According to DFT-r2SCAN, orthorhombic YPtNbO6 (space group #33) has a modulus of rigidity (G) of 82 GPa and a Young's modulus of 214 GPa.
According to DFT-r2SCAN, orthorhombic TiRhSi (space group #62) has a modulus of rigidity (G) of 99 GPa and a Young's modulus of 255 GPa.
According to DFT-r2SCAN, tetragonal RhIn2 (space group #123) has a modulus of rigidity (G) of 47 GPa and a Young's modulus of 124 GPa.
At the DFT-r2SCAN level, orthorhombic MoOsB4 (space group #25) shows a modulus of rigidity (G) of 238 GPa and a Young's modulus of 570 GPa.
According to DFT-r2SCAN, Y3Ga3Mo2O12 (space group Ia-3d) has a modulus of rigidity (G) of 66 GPa and a Young's modulus of 176 GPa.
At the DFT-r2SCAN level, τ7-Fe2Al3Si3 shows a modulus of rigidity (G) of 100 GPa and a Young's modulus of 248 GPa.
At the DFT-r2SCAN level, rhombohedral HfMo6S8 (space group #148) shows a modulus of rigidity (G) of 52 GPa and a Young's modulus of 137 GPa.
According to r2SCAN+rVV10, LiIr2Te4 (space group R-3m) has a modulus of rigidity (G) of 21 GPa and a Young's modulus of 56 GPa.
At the DFT-PBEsol level, tetragonal Ba2HfO4 (space group #139) shows a modulus of rigidity (G) of 62 GPa and a Young's modulus of 158 GPa.
According to DFT-r2SCAN, Ba2LaIn4B4N4 (space group Fmm2) has a modulus of rigidity (G) of 37 GPa and a Young's modulus of 92 GPa.
According to r2SCAN+U, tetragonal MoSiO5 (space group #85) has a modulus of rigidity (G) of 43 GPa and a Young's modulus of 94 GPa.
At the r2SCAN+rVV10 level, InAl2Sb3 (space group Cc) shows a modulus of rigidity (G) of 29 GPa and a Young's modulus of 73 GPa.
At the DFT-r2SCAN level, monoclinic Rh7In3 (space group #12) shows a modulus of rigidity (G) of 73 GPa and a Young's modulus of 196 GPa.
At the r2SCAN+rVV10 level, trigonal B3AsP2 (space group #156) shows a modulus of rigidity (G) of 161 GPa and a Young's modulus of 363 GPa.
According to r2SCAN+rVV10, triclinic KHTe2O6F2 (space group #2) has a modulus of rigidity (G) of 14 GPa and a Young's modulus of 36 GPa.
According to DFT-r2SCAN, monoclinic Na23Ag(CN2)12 (space group #8) has a modulus of rigidity (G) of 23 GPa.
At the DFT-r2SCAN level, orthorhombic Cr7C5 (space group #63) shows a modulus of rigidity (G) of 131 GPa and a Young's modulus of 320 GPa.
According to r2SCAN+rVV10, tetragonal MgHg2ZnSe4 (space group #121) has a modulus of rigidity (G) of 16 GPa and a Young's modulus of 45 GPa.
At the DFT-r2SCAN level, rhombohedral CeGdN2 (space group #166) shows a modulus of rigidity (G) of 94 GPa and a Young's modulus of 231 GPa.
At the DFT-r2SCAN level, monoclinic LaAs2P3 (space group #11) shows a modulus of rigidity (G) of 29 GPa and a Young's modulus of 72 GPa.
At the DFT-r2SCAN level, rhombohedral tribarium diarsenate (Ba3(AsO4)2) (space group #166) shows a modulus of rigidity (G) of 36 GPa and a Young's modulus of 94 GPa.
At the r2SCAN+U+rVV10 level, cubic WTeO6 (space group #201) shows a modulus of rigidity (G) of 114 GPa and a Young's modulus of 251 GPa.
At the DFT-r2SCAN level, monoclinic NdGaGe2O7 (space group #14) shows a modulus of rigidity (G) of 62 GPa and a Young's modulus of 163 GPa.
According to DFT-r2SCAN, Ta7MoN8 (space group P-6) has a modulus of rigidity (G) of 176 GPa and a Young's modulus of 446 GPa.